HISS run on interstitial oxygen in amorphous InGaZnO4 quenched at 3 K/ps, peroxo site, q = 0 geometry: d(O–Ga) = 2.02 Å, d(O–In) = 2.22 Å, d(O′–In) = 2.16 and 2.24 Å, E_F = E_C, vs. ½O2 (remark: a learned potential made the glass; not checked against measurements, and a related check on crystals missed; a single hole may be bound too weakly; one site in one model) finished: energy required to form the defect in charge state -1 = 0.09 eV
CCSD(T)//ωB97X-D3(BJ) run on the gas-phase ion-pair formation e⁻ + SiMeBr3 → SiBr3⁻ + CH3⁺ + e⁻ (remark: not checked against measurements) finished: thermochemical reaction threshold ΔE(0 K) = 10.53 eV
HSE06-D3(BJ)//r2SCAN+rVV10 run on Si(100)-2×1:H, with a single H on every dimer atom, tetrakis(dimethylamido)hafnium adsorbed on a full inhibitor layer of butylphosphonic acid (bound by BuPO3H2 + H* → PC4H10O3* + H2; 5.1 per nm²), less one molecule per cell,, cell footprint 1.18 nm² (remark: not checked against measurements) finished: molecular E_ads, negative for exothermic adsorption = -0.70 eV
DD-RSH-CAM run on monoclinic Al7GaN8 in Cm, point defect Ru(Al), atomically ordered alloy, substitution at the 4b Wyckoff site, 4 neighbouring N atoms, average site–N distance 1.89 Å (remark: less sure for a partly filled d or f shell) finished: (0/-1) defect level above the top of the valence band = 3.61 eV, (0/-1) defect level below the bottom of the conduction band = 2.38 eV, (-1/-2) defect level above the top of the valence band = 4.99 eV, (-1/-2) defect level below the bottom of the conduction band = 0.99 eV
LDA run on layered hexagonal AlN doped with 16.7 cat% Y, held flat, on a wurtzite-phase (0001) template at +1% epitaxial strain, single quasirandom Al40Y8N48 supercell (remark: not checked against measurements) finished: lattice constant a = 3.238 Å, c-axis lattice constant = 4.519 Å
HSE06-D3(BJ)//r2SCAN+rVV10 run on amorphous HfO2 with 6.7 OH per 100 Å² of surface, reaction O-H* + RuCpEt(CO)2 → O-Ru(C5H5)(CO)2* + C2H6 (RuCpEt(CO)2 = dicarbonyl(cyclopentadienyl)(ethyl)ruthenium), cell footprint 1.19 nm² (remark: r2SCAN+rVV10 missed its lab check on barriers; one patch of a glass that a learned potential made) finished: energy barrier with respect to the adsorbed state = 1.89 eV, E_TS relative to the separated reactants = 0.62 eV
PBEsol run on 180° (100) wall between ferroelectric domains of Pca21 orthorhombic ZrO2, tetragonal pattern kept, polar layers shifted by half a cell, -1% biaxial strain perpendicular to the polar axis (remark: not checked against measurements) finished: domain wall energy = 377.6 mJ/m², areal energy barrier for the whole domain wall to move by one step, oxygen not leaving its cation tetrahedron = 3.7 mJ/m², ΔP across the wall (O staying in its cation tetrahedron) = 115.4 μC/cm2
rev-vdW-DF2 run on W substituting for one Al atom in the top layer of Al/Ir-terminated IrAl(110) (remark: this method missed its lab check on pure metals) finished: W-for-Al substitution energy vs. solid tungsten and aluminum = 2.42 eV, E_seg (vs. equivalent site 4.4 Å deep, negative when this site is preferred) = -0.84 eV
DD-PBE0 on HSE06 geometries run on alpha-quartz silica in P3_221, (P(Si)–P(Si)) defect complex, charge +1, spin 1/2, about C1 symmetry, nucleus: P with 4 O at 1.50 to 1.55 Å, part of the defect, 3.19 Å from the atom with the most spin (remark: this charge is never the stable one) finished: site spin magnetisation (Voronoi-cell integration) = 0.011 electrons
transition-state theory on r2SCAN-D4//PBE0-D3(BJ) run on gas-phase reaction Ir(C5Me5)(chd) + NH3 → Ir(NH2)(chd) + C5Me5H, chd: 1,3-cyclohexadiene (remark: not checked against measurements; the saddle lies below the separated products; the barrier from the reactants' complex may be much higher) finished: log10 of the effective first-order rate constant in s⁻¹ for 100 Pa of coreactant at 200 °C = -14.7, log10 of the effective first-order rate constant in s⁻¹ for 100 Pa of coreactant at 300 °C = -11.8, log10 of the effective first-order rate constant in s⁻¹ for 100 Pa of coreactant at 400 °C = -9.8
ωB97M-V//r2SCAN+rVV10 run on bare β-Ga2O3(010), reaction Ga(OCH3)2* + CH3OH(g) → Ga(OCH3)3* + H* (on O) at a top Ga atom (originally bonded to 3 O), 1.37 nm² cell (remark: not checked against measurements; the surface is metastable, as it has a lower form) finished: ligand-uptake reaction energy = -1.38 eV
r2SCAN ΔSCF on r2SCAN+rVV10 geometries run on bare C54-TiSi2(001), C atom (bonded to H, 2 C and Co, and to Ti of the surface; C-C 1.45 Å, C-Co 2.00 Å, C-surface Ti 2.45 Å) of intact adsorbed CoCp2, coverage 0.64 per nm² (remark: not checked against measurements; the thin slab distorts; the surface is metastable, as it has a lower form; partly dissociated, with a bond stretched by over 18%) finished: ΔE_B(C 1s) relative to C bound to 4 H in CH4(g), with the adsorbate-free work function φ added to the Fermi-referenced E_B = -2.79 eV, initial-state contribution to ΔCEBE(C 1s) w.r.t. C bonded to 4 H in an isolated CH4 molecule, with the work function φ of the adsorbate-free slab added = 0.99 eV, screening contribution to the C 1s binding energy shift with respect to C bound to 4 H in gaseous CH4, with the work function of the adsorbate-free surface added = -3.78 eV
PBEsol on rescaled r2SCAN geometries run on one additional N atom incorporated in an amorphous WSi2 matrix, before zero-point correction, for one supercell, atom in its lowest-energy position 1.72 Å, 1.74 Å and 1.76 Å from three nearby Si atoms (remark: not checked against measurements; a learned potential made the glass) finished: energy of solution per solute atom at the most favorable site with respect to gas-phase N2 = -1.00 eV
r2SCAN+rVV10 run on isolated cobalt adatom on Ru(0001) at full hydrogen coverage of the fcc hollows (remark: this method missed its lab check on metal adatoms) finished: energy of adsorption from the free atom (negative for stable adsorption) = -3.163 eV
r2SCAN+rVV10 run on CoCl2(10-14), top Co atom (originally bonded to 5 Cl) carrying 2 C2H5 (the surface has 2 Cl fewer), simulation cell with a 1.49 nm² cross-section parallel to the surface (remark: its electronic state is in doubt) finished: atoms-in-molecules (AIM) Bader charge of Co = 0.98 e, overall QTAIM (Bader) charge of the ligands = -0.29 e, outward displacement of the Co atom = 0.08 Å, shortest Co–surface bond length = 2.42 Å, remaining surface coordination of the Co atom, ligands excluded = 3
r2SCAN + T-matrix and Boltzmann transport run on zinc-blende aluminum phosphide, point defect As(P), neutral point defects, number density 1·10²⁰ cm⁻³ (remark: this method missed its lab check) finished: phonon thermal conductivity k_ph at 300 K for a Casimir length of 20 nm = 12.0 W m-1 K-1, phonon thermal conductivity k_ph at 300 K for a Casimir length of 100 nm = 25.4 W m-1 K-1, phonon thermal conductivity k_ph at 300 K for a Casimir length of 1000 nm = 43.9 W m-1 K-1
transition-state theory with Eckart tunneling on PBE0-D3(BJ)//ωB97X-D3(BJ) run on reaction of SiH2Cl2 with (CH3)2NNH2 to form SiH2ClNHN(CH3)2 and HCl in the gas phase (remark: the same calculation in ωB97M-V missed its lab check on rates) finished: log10(k_∞/cm³ molecule⁻¹ s⁻¹) at 100 °C = -18.7, log10(k_∞/cm³ molecule⁻¹ s⁻¹) at 200 °C = -18.0, log10(k_∞/cm³ molecule⁻¹ s⁻¹) at 300 °C = -17.4, log10(k_∞/cm³ molecule⁻¹ s⁻¹) at 400 °C = -17.1
ωB97X-D3(BJ) run on gaseous ZrI3⁻, triplet, anion of: zirconium triiodide (remark: a ground state's spin is unsure) finished: vibrational zero-point energy = 0.042 eV
LAK on r2SCAN geometries run on In-Ga-Zn oxide (amorphous, 2:1:1 metal atomic ratio), O atom (bonded to 2 In and 2 Zn; to 2 In and 1 Zn without the defect; 2.94 Å from the defect) at an O vacancy (charge 0; the missing O was bonded to 2 In and 1 Ga; nearest metals Ga at 1.6 Å, In at 1.9 Å, In at 2.6 Å, Zn at 2.7 Å and Zn at 2.9 Å) (remark: such values missed their lab check; a learned potential made the glass) finished: ¹⁷O quadrupole coupling constant (C_Q) = 2.82 MHz
r²SCAN run on a-InZnO (In:Zn = 1:2), O atom (bonded to 2 In and 2 Zn; 2.70 Å from the defect) at an O vacancy holding two H (charge 0; as two H on metals; the missing O was bonded to 2 In and 2 Zn; nearest metals Zn at 1.9 Å, In at 2.1 Å, In at 2.2 Å, Zn at 3.0 Å and Zn at 3.3 Å) (remark: not checked against measurements; a learned potential made the glass; with the core hole its sign may differ) finished: O 1s binding energy shift in the initial-state approximation, relative to the O mean in the pristine film = 0.19 eV, change in the atom's initial-state O 1s binding energy on introducing the defect = 0.12 eV
HSE06 run on amorphous Al2O3 on amorphous InGa3Zn2O8, Zn atom (bonded to 1 H at 1.68 Å and 3 O at 1.92 to 2.06 Å; bonded to the added H; 0.3 Å into the amorphous InGa3Zn2O8 from the interface) at an O vacancy with added 2 H (charge +2; 0.9 Å into the amorphous InGa3Zn2O8 from the interface) in a stack (remark: one small model of the interface; includes a wider rearrangement of the stack) finished: q_Zn (IAO, ground state) = 1.53 e
ωB97X-D3(BJ) run on gaseous MnOF⁻, sextet, anion of: fluorooxomanganese finished: vibrational zero-point energy = 0.096 eV
scalar-relativistic ωB97M-V run on isolated neutral Tc–Ag diatomic system, lowest-energy spin-unrestricted solution found (remark: unlike r2SCAN's) finished: net number of unpaired spins at a separation of 1.5 Å = 2
r²SCAN run on Mg_Ga with an additional H near the a-SiO2/a-InGaZnO4 interface, model 2, 3.9 angstroms inside the InGaZnO4 (amorphous) from interface 1 (remark: one site in one model; not checked against measurements) finished: H dissociation energy to interstitial H 5.0 Å into a-InGaZnO4, E_F at the VBM of a-InGaZnO4 = -0.10 eV, binding energy relative to interstitial H 5.0 Å into amorphous InGaZnO4, bound positive, midgap Fermi level of amorphous InGaZnO4 = 0.71 eV, binding energy (positive if bound) relative to interstitial H 5.0 Å into the amorphous InGaZnO4, Fermi level at the CBM of amorphous InGaZnO4 = 0.71 eV
unimolecular rate theory on PBE0-D3(BJ) run on gaseous cyclo[CH(CH2CH3)CH2CH2CH2CH2CH2], p = 10 Pa, p(N2) = 100 Pa (remark: the same calculation in ωB97M-V missed its lab check on main-group rates; faster routes may be missing) finished: log10(k_max / s⁻¹) for total one-step unimolecular decomposition at 100 °C, with k_max an upper bound = -27.9, log10(k_max / s⁻¹) for total one-step unimolecular decomposition at 200 °C, with k_max an upper bound = -17.6, log10(k_max / s⁻¹) for total one-step unimolecular decomposition at 300 °C, with k_max an upper bound = -10.9, log10(k_max / s⁻¹) for total one-step unimolecular decomposition at 400 °C, with k_max an upper bound = -6.2, temperature at which the maximum estimate of the total one-step unimolecular dissociation rate reaches 0.01 s⁻¹ = 525 °C
ωB97M-V//ωB97X-D3(BJ) run on gaseous TaO2Cl, name: chlorodioxotantalum finished: O 2p character of the vertically ionized orbital = 97 %, root-mean-square (RMS) radius of the orbital from which the electron is removed in vertical ionization = 1.6 Å
HSE06 run on O vacancy occupied by two H in amorphous In-Ga-Zn oxide with In:Ga:Zn = 5:1:6, site-averaged, E_F at the CBM, relative to ½O2 and ½H2 (remark: a learned potential made the glass; not checked against measurements; some of its traps are shallow in r2SCAN, and may ionise in a larger cell) finished: energy required to form the defect in charge state 0 = 3.36 eV
HSE06 on r2SCAN+rVV10 geometries run on zinc blende GaN with Sc on 41.7% of the cation sites, stress-free, one quasi-random Ga28Sc20N48 cell (remark: not checked against measurements) finished: VBM relative to wurtzite, aligned at the anions = -0.21 eV, conduction band edge position relative to the wurtzite conduction band edge, aligned at the anions = 0.02 eV
r2SCAN-D4//ωB97X-D3(BJ) run on gaseous Bi(OH), name: hydroxobismuth (remark: not checked against measurements) finished: vertical ionization energy = 7.91 eV, first adiabatic ionization energy = 7.89 eV, vertical EA = 0.95 eV, EA_ad = 1.10 eV, vertical detachment energy of the anion = 1.11 eV
r2SCAN-D4//ωB97X-D3(BJ) run on reaction of HfCl4 with HI to form HfCl3I and HCl in the gas phase (remark: the same calculation in ωB97M-V missed its lab check on activation energies) finished: Δ‡H at 298 K (singlet PES, referenced to separated reactants) = 21.5 kJ mol⁻¹
CCSD(T)//ωB97X-D3(BJ) run on SiFBr + I⁺ + 2e⁻ channel in the electron ionization of gas-phase SiFBrI (remark: not checked against measurements) finished: thermochemical reaction threshold ΔE(0 K) = 11.48 eV
PBEsol (partly with r2SCAN force constants) + T-matrix and Boltzmann transport run on alpha-Al2O3 in R-3c, K on Al's site, charge -2, K relaxed off the site, no free-carrier scattering, 1e20 defects/cm³, averaged over directions (remark: the same calculation in r2SCAN missed its lab check on dopants that give free carriers; the defect's scattering is probably a little low) finished: κ_L at 200 K = 45.6 W m-1 K-1, κ_L at 400 K = 20.4 W m-1 K-1, κ_L at 600 K = 13.9 W m-1 K-1